{"compound": "Mn5Pt", "space_group": "Cmmm", "method": "LDA (VWN)", "net magnetization [Bohr magnetons per atom]": 0.00}
{"compound": "Pb2Hg2ZnTe5", "space_group": "I-4m2", "method": "AM05", "formation energy [eV per atom]": -0.17}
{"compound": "Zr2Mo2C3", "space_group": "R-3m", "method": "HSE06", "calculated electronic band gap [eV]": 0.00}
{"compound": "TaRhNiZn", "space_group": "I-4m2", "system": "fixed TaRhPtZn cell", "method": "BLYP", "calculated electronic band gap [eV]": 0.00}
{"compound": "Cu3In2Sb", "space_group": "P4/mmm", "method": "LAK", "calculated electronic band gap [eV]": 0.00}
{"compound": "Sc3CoPt2", "space_group": "P4/mmm", "system": "pressure: 4 GPa", "method": "PBEsol", "mean atomic volume [Å³ per atom]": 16.0}
{"compound": "chalcopyrite AGS", "system": "+3.6% biaxial strain in (100), no Poisson relaxation", "experiment": "unstrained AgGaS2 (I-42d): band gap = 2.7 eV (300 K, thermal gap)", "method": "HSE06", "calculated minimum direct band gap [eV]": 2.062, "hole effective mass (harmonic mean over directions) [m₀]": 0.570, "median optical transition energy [eV]": 6.668}
{"compound": "Sn2NiF6", "space_group": "P-3", "system": "alternating spin-up and spin-down (10-11) planes", "method": "HSE06", "net magnetization [Bohr magnetons per atom]": 0.00}
{"compound": "ordered Zr2PtZn0.75Hg0.25", "space_group": "Immm", "system": "under biaxial strain of +3% in the (001) plane", "method": "r2SCAN", "mean atomic volume [Å³ per atom]": 19.2}
{"compound": "C5H10N2O7P2", "space_group": "P-1", "system": "pressure: 6 GPa", "method": "HSE06+D3", "distance from carbon to the furthest atom in its first coordination sphere [Å]": 1.524, "volume change [%]": -13.74}
{"compound": "ZrPt3Se6Te2", "space_group": "P3m1", "method": "r2SCAN+D3(BJ)", "mean atomic volume [Å³ per atom]": 23.1}
{"compound": "Ga5Al3Te3Se5", "space_group": "P3m1", "method": "GW (G0W0@r2SCAN)", "calculated minimum direct band gap [eV]": 1.660}
{"compound": "CdSbS2Cl", "space_group": "C2/m", "method": "r2SCAN+D3(BJ)-ATM", "electron effective mass [m₀]": 0.39}
{"compound": "Ag5Pt5Sn2", "space_group": "Pmmm", "method": "HSE06", "remark": "doubtful: it includes the strain energy of another functional's geometry", "formation energy [eV per atom]": -0.18}
{"compound": "ordered Hf0.5Zr0.5Si", "space_group": "P4/mmm", "system": "+3% [100] uniaxial strain", "method": "SevenNet-l3i5 (machine-learned potential)", "lowest optical phonon frequency at Γ (imaginary shown as negative) [cm⁻¹]": 78.43}
{"compound": "Cs2HfClBr5", "space_group": "I4mm", "method": "PET-OMat-S (machine-learned potential)", "G_H [GPa]": 3.58, "E_Hill [GPa]": 9.26, "elastic modulus C11 [GPa]": 12.45, "elastic modulus C12 [GPa]": 4.13, "elastic modulus C13 [GPa]": 5.62, "elastic modulus C33 [GPa]": 11.30}